formula  space group  case  method  remark  result
tetragonal Sm2O2Te  I4/mmm, no. 139  -  HSE06  without spin-orbit coupling  hole Fermi surface complexity factor (HSE06) 13.5; hole mass mh along the lowest-mass direction with the HSE06 hybrid functional 0.32 m_e; mh* in the heaviest direction (HSE06) 3.63 m_e; smallest HSE06 direct gap between the top two valence bands near the band edge 1.29 eV; assured HSE06 complexity factor for holes 13.5; assured hole density-of-states effective mass (HSE06) 2.60 m_e
(100) cubic Ag3Ge2Si3P6 surface  I-43m, no. 217  -  r²SCAN+rVV10  may be polar  surface energy 1.18 J/m²
orthorhombic monocalcium gallate  Cmcm, no. 63  -  r2SCAN  -  total magnetic moment per atom 0.00 μB per atom
monazite-type CaSO4  P21/c  -  r2SCAN  -  total magnetic moment per atom 0.00 μB per atom
tetragonal Ni2RbP2  I4/mmm, no. 139  -  r2SCAN  -  total magnetic moment per atom 0.00 μB per atom
cubic Au2MgY  Fm-3m, no. 225  -  r2SCAN  -  total magnetic moment per atom 0.00 μB per atom
cristobalite-like boron orthophosphate  -  temperature: 300  HSE06  -  κL,c (300 K, BTE, HSE06) 42.89 W/(m K)
Sc9Al3O2  P-3m1  -  r2SCAN  -  cell volume per atom 18.3 A^3/atom
tetragonal MoVSr2O6  P4/mmm, no. 123  -  r2SCAN  -  modulus of elasticity in shear 103 GPa; elastic modulus 261 GPa
monoclinic BeBO3  P21/c, no. 14  -  r2SCAN  -  r2SCAN full-QHA average linear CTE at room temperature 1.3 10⁻⁶/K; degree of cancellation of the positive thermal expansivity contribution by negative-γ phonon modes at room temperature (r2SCAN meta-GGA) 67 %; E·⟨αL⟩² (⟨αL⟩ from r2SCAN at room temperature) 0.2 J/(m³ K²)
rhombohedral tungsten(IV) oxide  R3m, no. 160  temperature: 300  r²SCAN+rVV10  -  r2SCAN Boltzmann-transport lattice thermal conductivity κl along the best-conducting direction at room temperature 268.01 W/(m K); lattice contribution to the thermal conductivity at room temperature (directional average, single isotope per element, r2SCAN + BTE) 193.41 W/(m K); fractional four-phonon contribution to the inverse lifetime of heat-carrying phonons at room temperature from Boltzmann transport theory at the r2SCAN level 1.8 %; phonon mean free path at 50% cumulative lattice thermal conductivity at room temperature (BTE, r2SCAN) 208.5 nm; r2SCAN phonon thermal conductivity in the a direction at room temperature from Boltzmann transport theory 268.01 W/(m K); lattice thermal conductivity along the b axis at room temperature (BTE, r2SCAN) 268.01 W/(m K)
Mn4Co3Ni  Im-3m  -  r2SCAN  -  cell volume per atom 11.7 A^3/atom